When a substitutional rhodium impurity (Rh_Ir) in cubic iridium (space group Fm-3m, No. 225) is calculated with r²SCAN (remark: not checked against measurements), the solution energy (against bulk Rh) is -0.09 eV.

We ran r²SCAN+rVV10 on rescaled r²SCAN geometries on one Br atom captured by the Ti monovacancy in orthorhombic titanium disilicide (space group Cmcm, No. 63) (Ti vacancy creation plus Br insertion beside 8 Si, chemical potentials set by Br2 gas and pure titanium) (remark: not checked against measurements) and found that its solution energy (without zero-point energy) is 7.07 eV and its solution energy (with zero-point energy from r2SCAN) is 7.09 eV.

We ran PBEsol on r²SCAN geometries on an added Rh atom in borophosphosilicate glass, 3 B + 2 P per 14 Si (q = +1, midgap Fermi level, mean over the most stable site in each supercell) (remark: not checked against measurements; the glass is a bond-switching model) and found that its solution energy (against bulk Rh) is 4.17 eV and its solution energy (against a free Rh atom) is -2.51 eV.

When an extra Ir atom in amorphous GeS2 (charge 0, mean over cells' lowest sites) is calculated with HSE06 on r²SCAN geometries (remark: not checked against measurements; a learned potential made the glass; the guest binds to a flaw of the glass in some cells), the solution energy (against a free Ir atom) is -6.63 eV.